Compound; System; Method; Remark; Result
adsorbed HCOO on Rh(111) with preadsorbed C at 4.0 atoms/nm²; 1.01 nm² of surface per periodic cell; rev-vdW-DF2; -; "Bader net charge Q_ads -0.48 e; adsorption-induced work function change -0.31 eV; highest adsorbate normal-mode frequency (harmonic approximation) 2953 cm^-1"
1,3-dimethylimidazol-2-ylidene adsorbed on Ru(0001), with a full layer of H in fcc hollows; molecular adsorbate, areal density 0.99 nm⁻²; r2SCAN+rVV10; at best metastable, as a reacted form is lower in r2SCAN+rVV10; "sum of the net atomic Bader charges over the adsorbate 0.24 e; work function change upon adsorption -1.84 eV"
SiCl4 adsorbed at the bare (110) facet of NiAl; molecular adsorbate, areal density 1.08 nm⁻²; r2SCAN+rVV10; at best metastable, as a reacted form is lower in r2SCAN+rVV10; "sum of the net atomic Bader charges over the adsorbate -0.05 e; work function change upon adsorption -0.19 eV"
BCl3 adsorbed on bare cubic TaN(100), distorted; coverage 0.65 per nm², intact; r2SCAN+rVV10; "distant slab atoms move, so it may depend on the cell's size; the thin slab distorts; the surface is metastable, as it has a lower form; a bond of the surface opens"; "sum of the net atomic Bader charges over the adsorbate 0.02 e; work function change upon adsorption 0.40 eV"
HCl adsorbed on hydroxylated m-HfO2(001), 7.6 bridging OH nm⁻²; molecular adsorbate, areal density 0.95 nm⁻²; r2SCAN+rVV10; at best metastable, as a reacted form is lower in r2SCAN+rVV10; "sum of the net atomic Bader charges over the adsorbate -0.04 e; adsorption-induced vacuum level shift 0.28 eV"
Ni(CH3CH(CH3)NC(CH2)NCH(CH3)CH3)(iPr-amd) adsorbed on Si-terminated NiSi2(111); iPr-amd: N,N'-diisopropylacetamidinate; rev-vdW-DF2; -; "Bader net charge Q_ads -2.06 e; ΔΦ_ads at an area of 1.54 nm² per adsorbate -1.37 eV; highest adsorbate normal-mode frequency (harmonic approximation) 3101 cm^-1"
SiF4 on amorphous Al2O3 with 7.2 OH/nm²; molecular adsorbate, areal density 0.90 nm⁻²; r2SCAN+rVV10; "one small patch, and a learned potential made the glass; the surface is metastable, as it has a lower form; a bond of the surface opens"; "sum of the net atomic Bader charges over the adsorbate -0.09 e; adsorption-induced vacuum level shift 0.39 eV"
O adatom on Mo(110) precovered with 5.3 Br atoms per nm²; 1.12 nm² of surface per periodic cell; rev-vdW-DF2; -; "Bader net charge Q_ads -1.05 e; adsorption-induced work function change 0.08 eV; highest adsorbate normal-mode frequency (harmonic approximation) 519 cm^-1"
AlH(CH3)2Cl adsorbed on the Al/Ir-terminated IrAl(110) surface; -; rev-vdW-DF2; a bond is so stretched that an adsorbate may be little more than its pieces; "Bader net charge Q_ads 0.15 e; ΔΦ_ads at an area of 1.02 nm² per adsorbate -0.21 eV; highest adsorbate normal-mode frequency (harmonic approximation) 3012 cm^-1"
SiMe3(OEt) adsorbed on TiN(111), with a full layer of NH in the places of the next N; coverage 1.08 per nm², intact; r2SCAN+rVV10; an idealized termination; "sum of the net atomic Bader charges over the adsorbate -0.01 e; work function change upon adsorption -0.15 eV"
SiMe3(NEt2) adsorbed on amorphous Si2N2O with 1.7 NH2, 3.4 OH and 3.4 NH per nm²; molecular adsorbate, areal density 0.85 nm⁻²; r2SCAN+rVV10; "one small patch, and a learned potential made the glass; the surface is metastable, as it has a lower form"; "sum of the net atomic Bader charges over the adsorbate 0.05 e; adsorption-induced vacuum level shift -0.50 eV"
SiMe3(NEt2) adsorbed on Si(100)-(2×1), with one OH and one H on each dimer, and every OH on the same side of the row; coverage 0.85 per nm², intact; r2SCAN+rVV10; -; "sum of the net atomic Bader charges over the adsorbate 0.07 e; adsorption-induced vacuum level shift -0.48 eV"
Al(OEt)3 adsorbed on bare Cu(111); molecular adsorbate, areal density 0.67 nm⁻²; r2SCAN+rVV10; -; "sum of the net atomic Bader charges over the adsorbate 0.01 e; work function change upon adsorption -0.51 eV"
SiCl2F adsorbate on IrSi(011) with Si termination, indexed with axes b < a < c; -; rev-vdW-DF2; some starts fell apart, so it may be short-lived; "Bader net charge Q_ads 0.12 e; ΔΦ_ads at an area of 1.57 nm² per adsorbate 0.11 eV; highest adsorbate normal-mode frequency (harmonic approximation) 837 cm^-1"
SiMe3(OH) adsorbed on α-quartz SiO2(0001) with 9.7 geminal silanols per nm²; molecular adsorbate, areal density 0.70 nm⁻²; r2SCAN+rVV10; -; "sum of the net atomic Bader charges over the adsorbate 0.03 e; adsorption-induced vacuum level shift -0.31 eV"
acetic acid adsorbed on 4H-SiC(0001), with one OH on each top Si atom; coverage 1.02 per nm², intact; r2SCAN+rVV10; an idealized termination; "sum of the net atomic Bader charges over the adsorbate -0.01 e; adsorption-induced vacuum level shift -0.26 eV"
adsorbed IrF6 on Ir(111) with preadsorbed Al at 11.6 atoms/nm²; 1.03 nm² of surface per periodic cell; rev-vdW-DF2; "the surface itself rearranges; an adsorbed state may be short-lived; it may split as it lands; the search may have missed a lower arrangement of the layer"; "Bader net charge Q_ads -2.70 e; adsorption-induced work function change 1.61 eV; highest adsorbate normal-mode frequency (harmonic approximation) 621 cm^-1"
atomic Cl on the (10-10) surface of GaN whose topmost Ga and N atoms each carry one OH and one H, respectively; coverage of 1.01 nm⁻²; r2SCAN+rVV10; -; "sum of the net atomic Bader charges over the adsorbate -0.30 e; adsorption-induced vacuum level shift 0.38 eV; size of the Hirshfeld-partitioned spin moment on the adsorbed species 0.61 μ_B"
CH3CHCH3 adsorbed on Co/Si-terminated CoSi(100); -; rev-vdW-DF2; -; "Bader net charge Q_ads -0.60 e; ΔΦ_ads at an area of 1.17 nm² per adsorbate -0.31 eV; highest adsorbate normal-mode frequency (harmonic approximation) 3004 cm^-1"
SiH2Cl2 adsorbed on a free-standing hexagonal BN monolayer; molecular adsorbate, areal density 0.74 nm⁻²; r2SCAN+rVV10; -; "sum of the net atomic Bader charges over the adsorbate 0.00 e; adsorption-induced vacuum level shift -0.08 eV"
N2H4 adsorbed on Ge(100)-(2×1), with one H on each dimer atom; coverage 0.78 per nm², intact; r2SCAN+rVV10; -; "sum of the net atomic Bader charges over the adsorbate -0.01 e; adsorption-induced vacuum level shift -0.13 eV"
SiH3SiH2SiH2 adsorbed on C49 TiSi2(021) with Si termination (a < c < b setting); -; rev-vdW-DF2; -; "Bader net charge Q_ads -0.22 e; ΔΦ_ads at an area of 1.36 nm² per adsorbate -0.34 eV; highest adsorbate normal-mode frequency (harmonic approximation) 2144 cm^-1"
SiHN(CH3)2 on Si-terminated h-MoSi2(10-11); -; rev-vdW-DF2; -; "Bader net charge Q_ads -0.35 e; ΔΦ_ads at an area of 1.07 nm² per adsorbate -0.83 eV; highest adsorbate normal-mode frequency (harmonic approximation) 3023 cm^-1"
HCl adsorbed at the bare (110) facet of GaSb; molecular adsorbate, areal density 0.63 nm⁻²; r2SCAN+rVV10; -; "sum of the net atomic Bader charges over the adsorbate -0.09 e; adsorption-induced vacuum level shift -0.01 eV"